Relaxed structures from a DFT study of these cases, among others:
- HfCl4 adsorbed on a full inhibitor layer of butylphosphonic acid (bound by BuPO3H2 → PC4H10O3* + H*; 2.8 per nm²) on wurtzite CoO(0001) with 5.7 bridging OH per nm² (a model of cobalt's native oxide)
- the reaction HfCl4 → HfCl3* + Cl* at a full inhibitor layer of butylphosphonic acid (bound by BuPO3H2 → PC4H10O3* + H*; 2.8 per nm²) on wurtzite CoO(0001) with 5.7 bridging OH per nm² (a model of cobalt's native oxide)
- the reaction [C4H9O3P]H* + HfCl4 → [C4H9O3P]HfCl3* + HCl at a full inhibitor layer of butylphosphonic acid (bound by BuPO3H2 → PC4H10O3* + H*; 2.8 per nm²) on wurtzite CoO(0001) with 5.7 bridging OH per nm² (a model of cobalt's native oxide)
- the reaction HfCl4 → HfCl4* (between the inhibitors) at a full inhibitor layer of butylphosphonic acid (bound by BuPO3H2 → PC4H10O3* + H*; 2.8 per nm²) on wurtzite CoO(0001) with 5.7 bridging OH per nm² (a model of cobalt's native oxide)
- the reaction O-H* + HfCl4 → O-HfCl3* + HCl at a full inhibitor layer of butylphosphonic acid (bound by BuPO3H2 → PC4H10O3* + H*; 2.8 per nm²) on wurtzite CoO(0001) with 5.7 bridging OH per nm² (a model of cobalt's native oxide)
- HfCl4 adsorbed on a full inhibitor layer of butylphosphonic acid (bound by BuPO3H2 → PC4H10O3* + H*; 2.8 per nm²), less one molecule per cell, on wurtzite CoO(0001) with 5.7 bridging OH per nm² (a model of cobalt's native oxide)
- the reaction [C4H9O3P]* + HfCl4 → Cl* + [C4H9O3P]HfCl3* at a full inhibitor layer of butylphosphonic acid (bound by BuPO3H2 → PC4H10O3* + H*; 2.8 per nm²), less one molecule per cell, on wurtzite CoO(0001) with 5.7 bridging OH per nm² (a model of cobalt's native oxide)
- the reaction O-H* + HfCl4 → O-HfCl3* + HCl at a full inhibitor layer of butylphosphonic acid (bound by BuPO3H2 → PC4H10O3* + H*; 2.8 per nm²), less one molecule per cell, on wurtzite CoO(0001) with 5.7 bridging OH per nm² (a model of cobalt's native oxide)

They can include metastable forms and reference structures, such as a clean host or a free molecule. Learned potentials proposed many of the starting structures, and made any amorphous part.

A slab (C16Cl3Co48H59HfO68P4), relaxed in r2SCAN+rVV10 with the first 40 atoms held:
199
Lattice="12.7368 0 0 -6.3684 11.0304 0 0 0 27.5" pbc="T T F"
H 1.754 0.906 6
H 8.122 0.905 6.001
H 0.161 3.662 6
H 6.529 3.664 6.001
H -1.429 6.42 6.001
H 4.937 6.42 6
H -3.023 9.176 6.001
H 3.343 9.177 6.001
O 1.616 0.841 6.953
O 7.983 0.842 6.953
O 4.662 0.851 7.036
O 11.029 0.853 7.035
O 0.023 3.599 6.952
O 3.07 3.609 7.035
O 6.391 3.6 6.953
O 9.437 3.61 7.036
O -1.568 6.356 6.953
O 1.477 6.366 7.035
O 4.799 6.357 6.953
O 7.845 6.368 7.035
O -3.161 9.113 6.953
O -0.115 9.124 7.035
O 3.206 9.114 6.953
O 6.253 9.125 7.036
Co -0.131 1.685 7.573
Co 6.237 1.686 7.574
Co -1.722 4.443 7.574
Co 4.645 4.444 7.574
Co -3.314 7.199 7.574
Co 3.053 7.201 7.574
Co -4.906 9.958 7.574
Co 1.461 9.959 7.574
Co 3.227 1.888 7.74
Co 9.595 1.89 7.74
Co 1.635 4.645 7.739
Co 8.002 4.647 7.74
Co 0.044 7.403 7.741
Co 6.411 7.405 7.739
Co -1.549 10.16 7.74
Co 4.818 10.162 7.739
O -0.04 1.871 9.514
O 6.348 1.862 9.528
O -1.651 4.612 9.529
O 4.741 4.585 9.548
O -3.267 7.326 9.546
O 3.139 7.328 9.547
O -4.809 10.119 9.528
O 1.548 10.111 9.548
O 3.118 1.844 9.669
O 9.463 1.839 9.67
O 1.523 4.599 9.67
O 7.938 4.584 9.691
O -0.034 7.319 9.678
O 6.346 7.305 9.688
O -1.623 10.061 9.672
O 4.711 10.062 9.666
Co 1.499 0.917 10.218
Co 4.756 0.921 10.178
Co 11.109 0.928 10.164
Co 3.093 9.144 10.249
Co -3.255 9.151 10.216
Co 6.35 9.177 10.229
Co 7.876 0.897 10.279
Co -0.094 3.693 10.266
Co 3.129 3.711 10.284
Co 6.325 3.674 10.262
Co 9.549 3.69 10.337
Co -1.671 6.427 10.255
Co 4.708 6.411 10.255
Co -0.008 9.161 10.311
Co 1.563 6.43 10.36
Co 7.937 6.404 10.394
O 4.719 0.926 12.108
O 11.078 0.891 12.089
O 1.516 0.899 12.178
O 7.891 0.872 12.249
O -0.091 3.653 12.182
O 3.061 3.704 12.235
O 6.401 3.665 12.229
O 4.772 6.386 12.225
O -1.674 6.468 12.184
O 3.148 9.122 12.221
O -3.21 9.162 12.176
O 6.326 9.184 12.181
O 9.573 3.633 12.278
O 1.581 6.434 12.294
O -0.031 9.139 12.26
O 7.865 6.367 12.369
Co 3.124 1.845 12.748
Co 4.754 4.51 12.734
Co -4.804 10.085 12.749
Co -0.079 1.84 12.754
Co 6.304 1.821 12.838
Co 9.527 1.787 12.837
Co -1.625 10.124 12.782
Co 4.717 10.113 12.767
Co -3.232 7.343 12.886
Co 3.171 7.305 12.914
Co 6.302 7.376 12.875
Co 1.569 10.043 12.868
Co -1.637 4.634 13.033
Co -0.075 7.306 13.034
Co 7.991 4.509 13.107
Co 1.469 4.586 13.085
O -0.118 5.489 14.084
O 9.574 5.253 14.431
O 3.232 1.472 14.726
O -0.456 1.807 14.698
O 7.837 3.277 14.74
O 4.414 4.566 14.71
O 5.033 10.449 14.689
O -1.606 10.504 14.735
O 9.791 1.373 14.807
O 5.743 1.811 14.753
O 3.448 6.989 14.829
O -4.51 10.193 14.752
O 1.648 10.316 14.841
H 2.218 0.07 14.909
O 1.581 3.552 14.896
H 4.096 5.489 14.907
O -3.202 7.693 14.914
O 6.319 8.032 14.858
H 8.531 0.112 14.974
H 7.047 2.771 15.042
H 2.345 2.948 15.021
H 0.788 2.984 15.027
H 0.009 5.493 15.036
O -0.403 8.111 14.969
H 5.823 8.886 14.964
H -0.261 9.073 15.046
H -3.806 9.579 15.038
H 8.632 2.813 15.062
H -1.371 8.034 15.103
H 7.219 8.27 15.136
P 11.197 0.849 15.232
P 4.596 0.914 15.238
H 5.016 4.291 15.431
P -3.396 6.286 15.536
H 2.11 9.649 15.472
O 7.926 6.135 16.133
P 3.249 7.421 16.298
H 2.244 5.28 16.524
H -1.231 6.182 16.487
O 2.817 8.836 16.495
H 1.106 6.611 16.731
H 9.751 3.971 16.826
C -2.237 6.017 16.875
C 11.299 0.822 17.022
C 4.506 0.932 17.023
C 2.099 6.243 17.023
O 4.626 7.148 17.016
H 6.514 0.099 17.121
H 0.658 0.305 17.081
H -1.591 9.264 17.098
H 0.342 2.026 17.236
H 3.514 0.555 17.295
H 4.531 1.986 17.312
Cl 5.943 4.209 17.342
H 4.529 10.887 17.347
H 10.629 1.597 17.406
C -0.013 1.036 17.543
C -2.408 4.615 17.5
Hf 6.443 6.625 17.46
H -1.428 4.138 17.606
H -2.41 6.803 17.619
C 5.6 0.117 17.726
Cl 7.591 8.746 17.684
H 0.748 8.817 17.922
C -1.217 9.72 18.021
H 1.164 4.174 18.472
C 2.179 6.065 18.537
C -0.1 8.873 18.609
H 5.867 0.613 18.664
H 8.588 2.785 18.701
H -2.073 9.752 18.705
H 8.725 5.281 18.764
H 0.111 5.539 18.791
H 3.163 5.667 18.803
H -0.436 7.856 18.823
C 9.631 4.672 18.852
C 1.094 5.115 19.033
H 2.085 7.032 19.041
C 0.077 0.915 19.059
H 2.121 0.225 19.197
H 1.96 1.986 19.231
C 9.252 3.305 19.395
H 6.036 10.979 19.368
H -0.555 1.684 19.519
H 0.264 9.302 19.547
C 1.506 1.049 19.566
H 10.135 2.681 19.553
H -2.465 5.205 19.565
Cl 6.408 6.428 19.806
H 8.73 3.393 20.349
C 1.18 4.835 20.525
H 1.548 1.031 20.656
H 0.399 4.144 20.849
H 2.145 4.392 20.784
H 1.074 5.756 21.103

A slab (C12Cl4Co48H49HfO65P3), relaxed in r2SCAN+rVV10 with the first 40 atoms held:
182
Lattice="12.7368 0 0 -6.3684 11.0304 0 0 0 27.5" pbc="T T F"
H 1.754 0.906 6
H 8.122 0.905 6.001
H 0.161 3.662 6
H 6.529 3.664 6.001
H -1.429 6.42 6.001
H 4.937 6.42 6
H -3.023 9.176 6.001
H 3.343 9.177 6.001
O 1.616 0.841 6.953
O 7.983 0.842 6.953
O 4.662 0.851 7.036
O 11.029 0.853 7.035
O 0.023 3.599 6.952
O 3.07 3.609 7.035
O 6.391 3.6 6.953
O 9.437 3.61 7.036
O -1.568 6.356 6.953
O 1.477 6.366 7.035
O 4.799 6.357 6.953
O 7.845 6.368 7.035
O -3.161 9.113 6.953
O -0.115 9.124 7.035
O 3.206 9.114 6.953
O 6.253 9.125 7.036
Co -0.131 1.685 7.573
Co 6.237 1.686 7.574
Co -1.722 4.443 7.574
Co 4.645 4.444 7.574
Co -3.314 7.199 7.574
Co 3.053 7.201 7.574
Co -4.906 9.958 7.574
Co 1.461 9.959 7.574
Co 3.227 1.888 7.74
Co 9.595 1.89 7.74
Co 1.635 4.645 7.739
Co 8.002 4.647 7.74
Co 0.044 7.403 7.741
Co 6.411 7.405 7.739
Co -1.549 10.16 7.74
Co 4.818 10.162 7.739
O -0.033 1.832 9.533
O 6.362 1.852 9.528
O -1.652 4.571 9.531
O 3.138 7.344 9.543
O -3.208 7.356 9.515
O -4.795 10.146 9.522
O 1.575 10.124 9.543
O 4.717 4.568 9.558
O 9.47 1.811 9.66
O 3.136 1.853 9.691
O 1.561 4.554 9.696
O 7.898 4.571 9.685
O -0.032 7.321 9.677
O 6.287 7.33 9.664
O -1.611 10.096 9.674
O 4.713 10.095 9.671
Co 4.778 0.95 10.241
Co -0.083 3.65 10.241
Co -1.662 6.395 10.215
Co 7.933 6.452 10.215
Co -3.246 9.181 10.205
Co 6.358 9.208 10.212
Co 1.528 0.922 10.271
Co 7.883 0.907 10.329
Co 11.095 0.943 10.255
Co 6.283 3.648 10.293
Co 9.515 3.646 10.302
Co 1.577 6.413 10.296
Co 4.686 6.391 10.254
Co 0.012 9.188 10.259
Co 3.112 9.162 10.265
Co 3.165 3.681 10.397
O -3.209 9.147 12.145
O 6.366 9.214 12.144
O 1.565 0.913 12.239
O 4.785 0.947 12.168
O 11.044 0.96 12.177
O -0.106 3.64 12.197
O 9.434 3.61 12.236
O -1.619 6.377 12.159
O 4.746 6.376 12.213
O 7.915 6.521 12.156
O 3.187 9.099 12.237
O 0.018 9.165 12.22
O 7.924 0.884 12.266
O 6.287 3.64 12.258
O 1.562 6.409 12.254
O 3.129 3.701 12.387
Co 7.872 4.672 12.716
Co -1.598 10.101 12.713
Co 4.755 10.128 12.748
Co -0.05 1.805 12.846
Co -3.177 7.34 12.833
Co -0.052 7.332 12.819
Co 6.302 7.377 12.793
Co -4.776 10.095 12.835
Co 1.624 10.086 12.846
Co 3.183 1.807 12.895
Co -1.708 4.542 12.853
Co 1.462 4.575 12.892
Co 3.179 7.275 12.918
Co 4.765 4.597 13.035
Co 6.343 1.831 13.051
Co 9.51 1.816 13.118
O 7.919 2.601 14.423
O 5.369 10.324 14.617
O 8.09 5.122 14.696
O 6.343 7.936 14.708
O -1.91 10.109 14.656
O 3.492 1.43 14.81
O -0.327 1.749 14.78
H 8.018 3.537 14.753
O 0.809 4.538 14.807
O -2.144 4.687 14.755
O -3.025 7.064 14.793
O -0.249 7.226 14.817
O -4.443 9.741 14.773
O 1.669 10.242 14.847
O 6 1.025 14.893
O 9.976 1.033 14.924
O 5.311 4.876 14.905
H 5.89 8.816 14.852
H -3.454 9.686 14.879
H 0.124 3.867 14.979
H 6.271 5.018 15.002
H -1.211 7.237 15.022
H -4.833 8.884 15.024
H 0.102 6.367 15.124
H 0.872 10.771 15.079
H 2.434 10.838 15.057
H 7.601 2.069 15.168
P 9.467 5.605 15.247
Cl 3.077 7.071 15.178
P 4.612 0.485 15.291
P 11.434 0.667 15.274
H 1.657 4.236 15.348
H 3.139 2.922 15.549
H 6.142 7.384 15.506
O 2.921 3.832 15.851
Hf 4.187 5.127 16.678
C 11.582 0.494 17.046
C 9.408 5.514 17.028
C 4.509 0.239 17.055
H 9.812 3.393 17.11
H 8.097 3.806 17.139
H -0.303 9.761 17.069
H 6.794 10.057 17.074
H 0.993 0.685 17.162
H -2.709 10.597 17.221
H -2.357 5.847 17.409
H 8.65 6.223 17.374
Cl 5.908 6.81 17.39
H 4.426 10.834 17.367
C 0.214 0.003 17.521
H 6.618 0.354 17.464
H 4.277 1.192 17.535
H 11.35 1.471 17.482
C 9.081 4.101 17.519
C -0.569 10.672 17.621
Cl 5.386 3.464 17.889
Cl 2.581 5.853 18.285
C 9.053 4.003 19.04
C -6.097 10.913 19.039
H 9.442 1.868 19.138
H 0.875 8.824 19.123
H -4.492 9.46 19.069
C -0.667 10.354 19.107
H 7.727 2.297 19.165
H 2.417 0.099 19.287
H -1.5 9.662 19.274
H 10.024 4.315 19.442
H 8.309 4.711 19.424
H 5.853 10.23 19.371
H 0.046 0.857 19.489
C 8.718 2.596 19.516
C -4.745 10.419 19.532
H 1.461 10.442 19.507
C 0.625 9.752 19.644
H 5.455 0.241 19.652
H 8.72 2.532 20.605
H -4.74 10.278 20.615
H 0.552 9.529 20.709

A slab (C12Cl4Co48H49HfO65P3), relaxed in r2SCAN+rVV10 with the first 40 atoms held:
182
Lattice="12.7368 0 0 -6.3684 11.0304 0 0 0 27.5" pbc="T T F"
H 1.754 0.906 6
H 8.122 0.905 6.001
H 0.161 3.662 6
H 6.529 3.664 6.001
H -1.429 6.42 6.001
H 4.937 6.42 6
H -3.023 9.176 6.001
H 3.343 9.177 6.001
O 1.616 0.841 6.953
O 7.983 0.842 6.953
O 4.662 0.851 7.036
O 11.029 0.853 7.035
O 0.023 3.599 6.952
O 3.07 3.609 7.035
O 6.391 3.6 6.953
O 9.437 3.61 7.036
O -1.568 6.356 6.953
O 1.477 6.366 7.035
O 4.799 6.357 6.953
O 7.845 6.368 7.035
O -3.161 9.113 6.953
O -0.115 9.124 7.035
O 3.206 9.114 6.953
O 6.253 9.125 7.036
Co -0.131 1.685 7.573
Co 6.237 1.686 7.574
Co -1.722 4.443 7.574
Co 4.645 4.444 7.574
Co -3.314 7.199 7.574
Co 3.053 7.201 7.574
Co -4.906 9.958 7.574
Co 1.461 9.959 7.574
Co 3.227 1.888 7.74
Co 9.595 1.89 7.74
Co 1.635 4.645 7.739
Co 8.002 4.647 7.74
Co 0.044 7.403 7.741
Co 6.411 7.405 7.739
Co -1.549 10.16 7.74
Co 4.818 10.162 7.739
O -0.025 1.845 9.533
O 6.336 1.844 9.531
O -1.603 4.566 9.535
O -3.236 7.334 9.529
O 3.127 7.339 9.539
O -4.811 10.132 9.531
O 1.558 10.124 9.535
O 4.74 4.564 9.563
O 9.487 1.806 9.662
O 3.102 1.869 9.691
O 1.56 4.566 9.692
O 7.918 4.561 9.685
O -0.044 7.34 9.673
O 6.303 7.32 9.668
O -1.669 10.085 9.664
O 4.706 10.068 9.664
Co 4.733 0.935 10.206
Co 11.124 0.915 10.227
Co -1.666 6.397 10.209
Co 4.689 6.4 10.241
Co -3.28 9.154 10.242
Co -0.03 9.212 10.241
Co 6.348 9.192 10.238
Co 1.51 0.905 10.286
Co 7.882 0.906 10.276
Co -0.049 3.644 10.298
Co 6.309 3.644 10.291
Co 9.549 3.657 10.271
Co 1.558 6.42 10.293
Co 7.922 6.426 10.282
Co 3.097 9.158 10.254
Co 3.161 3.705 10.387
O 4.68 0.924 12.134
O 11.104 0.897 12.141
O -1.616 6.36 12.149
O 7.913 0.913 12.232
O 9.555 3.609 12.215
O 1.495 6.424 12.244
O 4.705 6.404 12.197
O 7.855 6.422 12.222
O -3.245 9.091 12.188
O 3.126 9.118 12.219
O -0.059 9.249 12.186
O 6.336 9.202 12.17
O 1.543 0.867 12.258
O 0.028 3.615 12.26
O 6.388 3.583 12.269
O 3.157 3.774 12.378
Co 3.104 1.87 12.814
Co -3.227 7.257 12.819
Co -0.085 7.4 12.777
Co -1.689 10.104 12.8
Co 1.57 10.096 12.84
Co 4.728 10.075 12.811
Co 6.289 1.749 12.884
Co -0.05 1.784 12.926
Co 9.549 1.797 12.909
Co -1.583 4.533 12.86
Co 4.85 4.596 12.898
Co 7.986 4.577 12.855
Co 3.118 7.289 12.871
Co 6.27 7.39 12.864
Co -4.799 10.06 12.892
Co 1.513 4.643 13.045
O 8.514 4.82 14.72
O -0.478 7.922 14.658
O 4.932 10.313 14.718
O -2.194 10.402 14.684
O 5.912 1.199 14.778
O 9.699 1.234 14.787
O -0.535 1.678 14.782
O 3.44 1.798 14.763
O -1.701 4.803 14.809
O 5.558 5.01 14.759
O -2.956 7.008 14.763
O 6.287 7.44 14.804
O -4.807 9.505 14.8
O 1.533 10.343 14.83
O 0.996 4.849 14.942
H 5.875 5.99 14.911
H -1.389 7.619 14.912
H 0.021 4.747 15.042
H 7.399 8.668 14.963
H 0.713 10.843 15.025
H 2.247 11.026 14.981
Cl 2.971 7.248 15.142
H -3.896 9.391 15.116
P 4.488 0.764 15.242
H 5.528 7.923 15.166
P 11.104 0.715 15.25
H 6.148 4.376 15.292
P -2.978 5.538 15.268
H 0.103 7.715 15.413
H 3.359 3.177 15.466
H 4.283 4.521 15.555
H 6.688 2.451 15.784
H 7.76 3.585 15.805
O 3.445 4.09 15.881
O 6.903 3.315 16.185
Hf 1.945 5.312 16.733
H 7.665 6.438 16.906
H -3.281 8.264 16.917
C 11.097 0.648 17.037
C 4.484 0.725 17.027
C -3.101 5.528 17.05
H -0.661 9.971 17.166
H 3.527 0.287 17.332
H 6.599 0.447 17.335
H 12.13 0.445 17.341
H -1.603 2.784 17.297
H 9.456 4.485 17.322
H 4.13 10.81 17.331
H 4.488 1.761 17.386
H 9.528 2.071 17.418
Cl 0.277 6.922 17.441
H -2.128 5.797 17.469
H 7.054 8.81 17.465
C 8.523 6.441 17.588
C -0.704 10.973 17.608
C 10.58 1.926 17.693
C -3.758 7.879 17.826
Cl 1.088 3.487 17.935
Cl 3.659 6.095 18.194
C -4.913 8.78 18.24
H -4.584 9.805 18.424
H 8.158 6.025 18.532
H -2.979 7.882 18.597
C -0.774 10.859 19.126
C 10.714 1.891 19.21
H 7.352 8.414 19.155
H 0.613 9.197 19.298
H -1.668 10.288 19.401
H -0.972 1.732 19.47
H -1.942 4.029 19.534
H 1.362 10.784 19.469
H 5.466 0.828 19.554
H 10.164 1.026 19.601
H 9.163 3.353 19.619
C 0.469 10.2 19.706
C 10.212 3.168 19.868
H 0.407 10.116 20.792
H 10.29 3.115 20.955

A slab (C12Cl4Co48H49HfO65P3), relaxed in r2SCAN+rVV10 with the first 40 atoms held:
182
Lattice="12.7368 0 0 -6.3684 11.0304 0 0 0 27.5" pbc="T T F"
H 1.754 0.906 6
H 8.122 0.905 6.001
H 0.161 3.662 6
H 6.529 3.664 6.001
H -1.429 6.42 6.001
H 4.937 6.42 6
H -3.023 9.176 6.001
H 3.343 9.177 6.001
O 1.616 0.841 6.953
O 7.983 0.842 6.953
O 4.662 0.851 7.036
O 11.029 0.853 7.035
O 0.023 3.599 6.952
O 3.07 3.609 7.035
O 6.391 3.6 6.953
O 9.437 3.61 7.036
O -1.568 6.356 6.953
O 1.477 6.366 7.035
O 4.799 6.357 6.953
O 7.845 6.368 7.035
O -3.161 9.113 6.953
O -0.115 9.124 7.035
O 3.206 9.114 6.953
O 6.253 9.125 7.036
Co -0.131 1.685 7.573
Co 6.237 1.686 7.574
Co -1.722 4.443 7.574
Co 4.645 4.444 7.574
Co -3.314 7.199 7.574
Co 3.053 7.201 7.574
Co -4.906 9.958 7.574
Co 1.461 9.959 7.574
Co 3.227 1.888 7.74
Co 9.595 1.89 7.74
Co 1.635 4.645 7.739
Co 8.002 4.647 7.74
Co 0.044 7.403 7.741
Co 6.411 7.405 7.739
Co -1.549 10.16 7.74
Co 4.818 10.162 7.739
O -0.032 1.819 9.533
O 6.363 1.835 9.53
O -1.651 4.552 9.535
O -3.211 7.339 9.519
O 3.135 7.333 9.543
O -4.793 10.125 9.523
O 1.574 10.107 9.548
O 4.722 4.559 9.559
O 3.138 1.841 9.692
O 9.469 1.803 9.661
O 1.559 4.546 9.696
O 7.902 4.559 9.688
O -0.031 7.31 9.68
O 6.29 7.319 9.664
O -1.611 10.082 9.675
O 4.711 10.084 9.675
Co 4.779 0.931 10.239
Co -0.081 3.638 10.249
Co -1.66 6.38 10.213
Co 7.93 6.435 10.221
Co -3.244 9.166 10.211
Co 6.356 9.193 10.212
Co 1.528 0.906 10.267
Co 7.886 0.894 10.334
Co 11.094 0.932 10.253
Co 6.286 3.634 10.293
Co 9.513 3.632 10.315
Co 1.576 6.4 10.304
Co 4.685 6.386 10.254
Co 3.111 9.149 10.275
Co 0.009 9.174 10.269
Co 3.166 3.672 10.388
O 6.369 9.202 12.145
O 1.554 0.901 12.234
O 4.795 0.929 12.168
O 11.041 0.956 12.176
O -0.098 3.641 12.205
O -1.627 6.368 12.158
O 4.731 6.388 12.213
O 7.906 6.497 12.164
O -3.212 9.146 12.152
O 0.015 9.152 12.233
O 7.921 0.879 12.274
O 6.293 3.628 12.259
O 9.449 3.598 12.253
O 1.569 6.396 12.265
O 3.184 9.096 12.253
O 3.141 3.694 12.379
Co 7.882 4.649 12.734
Co -1.601 10.089 12.733
Co 4.761 10.125 12.742
Co -0.055 1.798 12.849
Co -3.189 7.332 12.826
Co -0.054 7.313 12.815
Co 6.298 7.367 12.803
Co 3.183 1.795 12.859
Co -1.697 4.538 12.875
Co 1.475 4.563 12.908
Co -4.783 10.086 12.851
Co 1.619 10.079 12.862
Co 4.771 4.602 13.013
Co 3.171 7.275 12.953
Co 6.341 1.822 13.058
Co 9.504 1.807 13.13
O 7.908 2.599 14.46
O 5.412 10.348 14.595
O 8.111 5.115 14.715
O 6.332 7.944 14.709
O -1.923 10.116 14.68
O 3.491 1.443 14.773
O -0.337 1.778 14.789
H 8.023 3.533 14.785
O 0.845 4.474 14.829
O -2.121 4.708 14.778
O -3.025 7.076 14.786
O -0.25 7.175 14.809
H 5.906 8.837 14.842
O -4.443 9.726 14.788
O 5.993 1.022 14.915
O 9.982 1.017 14.922
O 5.354 4.962 14.86
H -3.453 9.681 14.894
O 1.669 10.256 14.862
H 0.197 3.765 14.995
H 6.321 5.052 14.963
H -1.212 7.207 15.015
H -4.821 8.862 15.032
H 0.084 6.312 15.121
H 0.875 10.791 15.089
H 2.439 10.853 15.061
H 7.519 2.089 15.189
Cl 3.041 7.04 15.219
P 4.593 0.499 15.298
P 11.444 0.673 15.272
P 9.482 5.62 15.259
H 1.698 4.213 15.368
H 3.2 2.919 15.517
H 6.127 7.414 15.523
O 3.001 3.821 15.859
H -0.261 9.264 16.444
Hf 4.274 5.115 16.661
C 11.583 0.468 17.041
C 9.419 5.576 17.041
H -5.834 10.157 17.006
C 4.404 0.358 17.07
H 8.519 3.612 17.1
H 0.967 0.809 17.248
H -2.821 10.724 17.23
H 10.261 3.614 17.336
H 8.54 6.155 17.346
H 4.464 10.752 17.327
H 4.12 1.348 17.434
H -2.431 6.093 17.423
Cl 5.884 6.907 17.401
C 0.233 0.043 17.523
H 11.28 1.414 17.501
C -0.373 9.423 17.519
H 6.497 0.492 17.559
C 9.34 4.149 17.589
Cl 5.67 3.48 17.692
H -1.214 8.789 17.83
C -0.723 10.878 17.807
H 1.751 9.593 17.89
H 1.147 7.947 18.009
C 0.903 8.987 18.223
Cl 2.746 5.662 18.41
H -0.889 11.008 18.881
H -4.404 9.494 19.018
C -6.11 10.83 19.028
H 8.201 2.146 19.13
C 9.099 4.115 19.093
H 2.375 0.154 19.346
H 8.169 4.651 19.31
H 0.819 9.098 19.307
H 5.889 10.058 19.272
H -0.059 0.71 19.548
H 9.939 2.144 19.452
C -4.737 10.404 19.526
C 9.009 2.692 19.625
H 9.902 4.658 19.602
H -4.748 10.198 20.597
H 8.81 2.677 20.697

A slab (C12Co48H49O65P3), relaxed in r2SCAN+rVV10 with the first 40 atoms held:
177
Lattice="12.7368 0 0 -6.3684 11.0304 0 0 0 27.5" pbc="T T F"
H 1.754 0.906 6
H 8.122 0.905 6.001
H 0.161 3.662 6
H 6.529 3.664 6.001
H -1.429 6.42 6.001
H 4.937 6.42 6
H -3.023 9.176 6.001
H 3.343 9.177 6.001
O 1.616 0.841 6.953
O 7.983 0.842 6.953
O 4.662 0.851 7.036
O 11.029 0.853 7.035
O 0.023 3.599 6.952
O 3.07 3.609 7.035
O 6.391 3.6 6.953
O 9.437 3.61 7.036
O -1.568 6.356 6.953
O 1.477 6.366 7.035
O 4.799 6.357 6.953
O 7.845 6.368 7.035
O -3.161 9.113 6.953
O -0.115 9.124 7.035
O 3.206 9.114 6.953
O 6.253 9.125 7.036
Co -0.131 1.685 7.573
Co 6.237 1.686 7.574
Co -1.722 4.443 7.574
Co 4.645 4.444 7.574
Co -3.314 7.199 7.574
Co 3.053 7.201 7.574
Co -4.906 9.958 7.574
Co 1.461 9.959 7.574
Co 3.227 1.888 7.74
Co 9.595 1.89 7.74
Co 1.635 4.645 7.739
Co 8.002 4.647 7.74
Co 0.044 7.403 7.741
Co 6.411 7.405 7.739
Co -1.549 10.16 7.74
Co 4.818 10.162 7.739
O 6.356 1.839 9.528
O -0.021 1.872 9.532
O 4.721 4.514 9.525
O -1.64 4.6 9.536
O -3.222 7.343 9.535
O 3.099 7.362 9.53
O -4.8 10.123 9.532
O 1.543 10.121 9.545
O 3.111 1.836 9.681
O 9.495 1.862 9.67
O 1.528 4.612 9.695
O 7.927 4.569 9.687
O -0.015 7.315 9.694
O 6.296 7.334 9.652
O -1.61 10.059 9.678
O 4.727 10.091 9.675
Co 4.67 6.374 10.108
Co 4.753 0.919 10.176
Co 11.121 0.953 10.218
Co -3.251 9.164 10.227
Co 3.102 9.173 10.237
Co 6.357 9.192 10.243
Co 1.501 0.904 10.267
Co 7.915 0.912 10.265
Co -0.089 3.691 10.31
Co 3.115 3.693 10.33
Co 6.311 3.653 10.256
Co -1.647 6.411 10.263
Co 7.918 6.435 10.254
Co 0.003 9.158 10.322
Co 9.554 3.701 10.367
Co 1.574 6.436 10.415
O 4.716 6.213 12.013
O 4.723 0.906 12.119
O 11.063 0.923 12.145
O 1.533 0.831 12.243
O 7.974 0.911 12.223
O 6.32 3.606 12.227
O -0.111 3.656 12.238
O -1.656 6.441 12.201
O 7.815 6.474 12.193
O 6.371 9.143 12.188
O -3.209 9.163 12.193
O 3.163 9.166 12.211
O 3.028 3.671 12.292
O 9.524 3.719 12.303
O -0.013 9.149 12.288
O 1.66 6.491 12.37
Co -0.053 1.833 12.775
Co 3.12 1.802 12.781
Co 6.339 1.775 12.782
Co 4.696 4.476 12.816
Co -3.255 7.31 12.757
Co 3.319 7.324 12.833
Co 6.172 7.308 12.795
Co -1.619 10.112 12.767
Co 1.595 10.106 12.813
Co 4.77 10.106 12.76
Co 7.86 4.633 12.915
Co -4.808 10.028 12.896
Co 9.568 1.859 13.02
Co -1.683 4.643 13.142
Co 1.467 4.609 13.113
Co -0.055 7.316 13.066
O -0.092 5.514 14.081
O 4.762 7.514 14.232
O 8.176 2.922 14.373
O 3.573 1.774 14.743
O 5.315 10.263 14.658
O 6.109 1.45 14.788
O -0.226 1.65 14.75
O 4.997 4.943 14.798
O 7.608 5.53 14.767
H 4.801 5.92 14.821
O -3.276 7.253 14.804
H 4.828 8.323 14.762
O -1.787 10.49 14.785
O 1.644 10.461 14.833
O 10.035 1.118 14.889
H 7.505 2.502 14.944
H 8.856 3.386 14.91
O -4.37 9.726 14.872
H 7.289 0.077 14.975
O 1.651 3.611 14.962
O -2.729 4.779 15.019
H 5.965 4.949 14.968
H -0.07 5.533 15.041
O -0.674 8.011 14.973
H -4.191 8.764 14.986
H -3.459 10.094 14.969
H 2.463 11.018 14.976
H 0.906 2.98 15.073
H 2.453 3.06 15.073
H -1.585 7.646 15.061
H -0.814 8.973 15.058
P 11.461 0.637 15.239
P 4.735 0.93 15.255
P 8.988 5.874 15.345
C 11.614 0.532 17.026
C 4.735 0.937 17.05
C 8.795 6.028 17.127
H -0.084 0.25 17.226
H 7.221 4.562 17.214
H -0.167 10.38 17.187
H -0.974 2.674 17.267
H 8.171 6.91 17.308
H 3.845 0.388 17.376
H 6.862 0.96 17.383
H 4.609 1.974 17.377
H 4.616 10.736 17.371
C 6.006 0.327 17.644
H 10.177 2.017 17.61
H 8.813 3.925 17.602
H -2.96 6.226 17.569
C 11.249 1.83 17.741
C 8.152 4.788 17.747
C 5.945 0.164 19.157
C 11.587 1.799 19.227
C 7.843 4.947 19.23
H -0.071 1.65 19.344
H 6.188 3.557 19.283
H 1.13 9.689 19.293
H 7.214 5.832 19.372
H -1.245 10.517 19.413
H 8.081 0.309 19.495
H -1.123 3.951 19.486
H 5.703 1.128 19.616
H 11.107 0.93 19.691
H 7.744 2.821 19.657
C 0.885 10.662 19.724
C 7.139 3.721 19.795
H 8.771 5.138 19.779
C -1.578 3.07 19.946
H 10.076 3.196 19.895
H 0.838 10.548 20.808
H 6.933 3.824 20.862
H -1.294 3.056 20.999
